Computed values

Task: estimate the r2SCAN result for the (112) yttrium platinum borocarbide surface [I4/mmm].
Answer: E_surf 1.3 J/m2

Task: estimate the r2SCAN result for the (311) C15 TaV2 surface [Fd-3m].
Answer: E_surf 2.9 J/m2

Task: estimate the r2SCAN result for the (10-11) NiCu2ZnSb2 surface [R3m] (spin-restricted).
Answer: E_surf 0.9 J/m2

Task: estimate the r2SCAN result for the (210) manganese antimony nitride surface [P-4m2].
Answer: E_surf 1.0 J/m2

Task: estimate the r2SCAN result for the (331) L21 ScNi2Sn surface (spin-restricted).
Answer: E_surf 1.5 J/m2

Q: What does r2SCAN give for the (112) surface of LaIr2B2C [I4/mmm]?
A: The E_surf is 1.6 J/m2.

Task: estimate the r2SCAN result for the (111) C15 ThOs2 surface.
Answer: E_surf 2.1 J/m2

Task: estimate the r2SCAN result for the (210) YCo surface [Pm-3m].
Answer: E_surf 1.6 J/m2

Task: estimate the r2SCAN result for the (111) ScMgTl surface [Cmmm].
Answer: E_surf 1.0 J/m2

Q: What does r2SCAN give for the (101) Th2Ru3Ir3B4 surface [Imm2]?
A: The E_surf is 2.1 J/m2.

Task: estimate the r2SCAN result for the (0001) Re5Os3Pd4 surface [P3m1].
Answer: E_surf 1.4 J/m2

Q: What does r2SCAN give for the (0001) Co2Al3 surface [P-3m1]?
A: The E_surf is 1.9 J/m2.

Q: What does r2SCAN give for the (001) surface of Sr2TiO4 [Pnma]?
A: The E_surf is 0.9 J/m2.

Task: estimate the r2SCAN result for the (110) surface of ScNbC2 [P4/mmm].
Answer: E_surf 1.5 J/m2

Q: What does r2SCAN give for the (10-10) LuMgTl surface [P-62m]?
A: The E_surf is 1.2 J/m2.

Q: What does r2SCAN give for the (10-14) LiNdSeS surface [R3m]?
A: The E_surf is 0.5 J/m2.

Task: estimate the r2SCAN result for the (-311) Li5Nd4LuSe2S8 surface [P-1].
Answer: E_surf 0.5 J/m2

Task: estimate the r2SCAN result for the (11-20) ZrPd3Cd2 surface [P-3m1].
Answer: E_surf 1.2 J/m2

Q: What does r2SCAN give for the (110) perovskite-type LaRh3B surface?
A: The E_surf is 1.9 J/m2.

Q: What does r2SCAN give for the (10-14) NaNdS2 surface [R-3m]?
A: The E_surf is 0.5 J/m2.

Task: estimate the r2SCAN result for the (10-12) ScMgIn surface [P3m1].
Answer: E_surf 0.9 J/m2

Task: estimate the r2SCAN result for the (211) surface of YB6 [Pm-3m].
Answer: E_surf 2.0 J/m2

Task: estimate the r²SCAN+rVV10 result for the (001) Bi2(PO4)Cl3 surface [P21/m].
Answer: E_surf 0.1 J/m2

Task: estimate the r²SCAN+rVV10 result for the (100) Bi2OCl2F2 surface [P-1].
Answer: E_surf 0.2 J/m2